First-principles data

1. tin germanide (SnGe<sub>3</sub>) (No. 187): DFT (PBEsol) calculated energy gap between occupied and unoccupied states 0.000 eV
2. manganese selenide (MnSe) (No. 186), (10-10) surface, d<sub>slab</sub> = 10.8 Å: SCAN+rVV10 (remark: not the ground state) E<sub>vac</sub> − E<sub>CBM</sub> 4.02 eV
3. Li5ZnCu (C2): DFT (r2SCAN) electronic density of states near the Fermi level (within about 0.4 eV) 0.347 states/eV per atom
4. strontium calcium silicide (SrCa<sub>3</sub>Si<sub>2</sub>) (No. 26): PET-OMat-S+D3(BJ) (machine-learned potential) modulus of rigidity (Hill average) 23.52 GPa, Young's modulus E in the Hill approximation 58.48 GPa, max. Γ phonon freq. (computed cell) 265.2 1/cm, polycrystalline Poisson's ratio ν (Hill average) 0.243, polycrystalline P-wave velocity 5.130 km s⁻¹, S-wave velocity of the polycrystalline material 2.988 km s⁻¹
5. intermetallic YPd<sub>2</sub>Sn<sub>2</sub> (100) surface (No. 129), d<sub>slab</sub> = 6.6 Å: DFT (r2SCAN) work function 4.11 eV
6. Al<sub>13</sub>Ge<sub>2</sub>P<sub>10</sub>Sb<sub>5</sub> (No. 1), near pair: DFT-LDA (remark: doubtful: it includes the strain energy of another functional's geometry) binding energy E<sub>b</sub> of the defect pair (negative for attraction) 0.199 eV
7. intermetallic La<sub>2</sub>PtPd<sub>5</sub> (No. 55), neutral La antisite on the Pd site (site 3 of 3), 32-atom simulation cell: SOGGA electronic density of states near the Fermi level (within about 0.4 eV) 0.247 states/eV per atom
8. intermetallic LaIrPdGa<sub>2</sub> (No. 129), neutral Pd vacancy, 30-atom simulation cell, with respect to the elemental phases: AM05 (remark: doubtful: it includes the strain energy of another functional's geometry) defect formation enthalpy ΔH<sub>f</sub> 1.57 eV
9. lanthanum aluminum germanide (LaAl<sub>2</sub>Ge<sub>2</sub>), film, in (11-20) orientation,, approximately 8 Å thick, with Y on the outermost La sites: DFT (r2SCAN) work function 3.92 eV
10. Ca3Ga2O6 (I4/mmm): DFT (PBEsol) calculated largest E<sub>g</sub> near the Fermi energy 1.624 eV, calculated energy gap between occupied and unoccupied states 1.624 eV
11. Nb (10-10) surface (No. 194), d<sub>slab</sub> = 9.4 Å: hybrid DFT (HSE06) calculated band gap 0.00 eV; vs observed: bulk Nb (phase not stated): band gap = 0 eV (a metal, no gap)
12. intermetallic La<sub>3</sub>Rh<sub>2</sub>InGa<sub>2</sub> (No. 38): SevenNet-0 (machine-learned potential) S-wave velocity of the polycrystalline material 1.284 km s⁻¹, Θ<sub>D</sub> (elastic) 148.8 K
13. intermetallic Ca<sub>2</sub>Ag<sub>4</sub>Al<sub>5</sub> (No. 69), Zn-for-Al substitution (site 3 of 3), 1 in every 15 substituted: DFT (r2SCAN) cell parameter a 5.467 angstrom, b 9.411 angstrom, unit cell dimension c 17.26 angstrom, average bond length at the dopant site (6 nearest neighbors) 2.656 angstrom, per-atom volume change ΔV/V<sub>0</sub> -0.355 %
14. Zr4TiNbN6 (P3m1), C substituting for N (site 2 of 6), 1 in 24: optPBE-vdW (remark: doubtful: it includes the strain energy of another functional's geometry) energy of substitution 1.51 eV
15. CrCo3 (I4/mmm): DFT (PBEsol) (remark: doubtful) elastic stiffness coefficient c<sub>12</sub> 189.2 GPa, elastic stiffness coefficient c<sub>13</sub> 166.2 GPa, elastic stiffness coefficient c<sub>33</sub> 342.2 GPa, elastic stiffness coefficient c<sub>44</sub> 207.3 GPa, largest single-site spin moment (m<sub>max</sub>) 1.002 Bohr magnetons, polycrystalline Poisson's ratio ν (Hill average) 0.236
16. titanium nickel silicide (TiNiSi) (No. 189), (10-10) surface, d<sub>slab</sub> = 20.9 Å: hybrid DFT (HSE06) work function 3.52 eV
17. yttrium scandium indium nitride (YSc<sub>3</sub>In<sub>2</sub>N<sub>6</sub>) (No. 164), neutral In vacancy, 36-atom simulation cell: DFT (r2SCAN) average displacement of first-nearest-neighbor atoms away from the defect site 0.117 angstrom, maximum host-atom displacement Δr<sub>max</sub> 0.133 angstrom
18. CdHg<sub>4</sub>S<sub>2</sub>Se<sub>3</sub> (100) surface (No. 44), d<sub>slab</sub> = 4.3 Å: BEEF-vdW (remark: doubtful: it includes the strain energy of another functional's geometry) surface energy γ 0.18 J m-2
19. ScBiSb<sub>2</sub>Se<sub>6</sub> (No. 8): SG4 electron band mass 0.30 m₀
20. Cd5S2Te3 (Imm2): DFT (PBEsol) frequency of the lowest Γ-point optical mode (negative values denote imaginary frequencies) 29.54 1/cm
21. V<sub>6</sub>SiC<sub>3</sub> (No. 11), In-for-Si substitution, 1 in every 4 substituted: r²SCAN+SOC electronic density of states near the Fermi level (within about 0.4 eV) 0.641 states/eV per atom
22. Mn<sub>4</sub>AuC<sub>2</sub>As (No. 187), neutral Mn vacancy (site 2 of 2), 32-atom simulation cell: N12 electronic density of states near the Fermi level (within about 0.4 eV) 0.672 states/eV per atom, electron spin polarization in an energy window around E<sub>F</sub> -25.66 %, total spin moment m<sub>s</sub> of the cell 30.32 Bohr magnetons, largest single-site spin moment (m<sub>max</sub>) 2.438 Bohr magnetons
23. rock-salt HfC, Gd-for-Hf substitution, 1 in every 16 substituted: DFT (PBEsol) energy of substitution 2.41 eV
24. intermetallic VPd<sub>6</sub>Cu<sub>2</sub> (No. 12): DFT (PBEsol) mean nearest-neighbour (NN) distance of copper for a coordination number of 12 2.676 angstrom
25. intermetallic RhCu<sub>2</sub>Al<sub>3</sub> (No. 164): DFT (PBEsol) atomic volume 13.0 Å^3/atom
26. intermetallic Ta<sub>2</sub>NbW<sub>13</sub> (No. 38): DFT (r2SCAN) electronic density of states near the Fermi level (within about 0.4 eV) 0.370 states/eV per atom, E<sub>mix</sub> (ref. Ta<sub>3</sub>W<sub>13</sub> and Nb<sub>3</sub>W<sub>13</sub>, both Amm2) -1.792 meV atom⁻¹
27. Ag<sub>2</sub>HgGeS<sub>2</sub>Te<sub>2</sub> (No. 42): hybrid DFT (HSE06) (remark: doubtful: it includes the strain energy of another functional's geometry) formation energy per atom -0.21 eV atom⁻¹
28. Ba2Au3Si (Pmm2), Ga substituting for Au (next to 2 Si), 1 in 12: DFT (PBEsol) electronic density of states near the Fermi level (within about 0.4 eV) 0.534 states/eV per atom
29. barium strontium lead telluride (BaSr<sub>7</sub>Pb<sub>2</sub>Te<sub>10</sub>) (No. 38): hybrid DFT (HSE06) atomic volume 37.7 Å^3/atom
30. RbCrS<sub>2</sub>O<sub>8</sub> (No. 147), vanadium-for-S substitution, 1 in every 6 substituted: hybrid DFT (HSE06) cell parameter a 4.909 angstrom, unit cell dimension c 8.523 angstrom, average bond length at the dopant site (4 nearest neighbors) 1.693 angstrom, per-atom volume change ΔV/V<sub>0</sub> 2.921 %
31. yttrium tin antimonide (Y<sub>2</sub>Sn<sub>3</sub>Sb) (No. 141), neutral Y antisite on the Sn site (12-fold site), 24-atom simulation cell, with respect to the elemental phases: OFR2 (remark: doubtful: it includes the strain energy of another functional's geometry) defect formation enthalpy ΔH<sub>f</sub> 1.06 eV
32. strontium silver germanide (Sr<sub>2</sub>Ag<sub>2</sub>Ge), film, in (010) orientation,, film thickness ~12 Å, plane indexed on the ordered lattice, Au replacing the outermost Ag atoms: mBEEF electronic density of states near the Fermi level (within about 0.2 eV) 0.407 states/eV per atom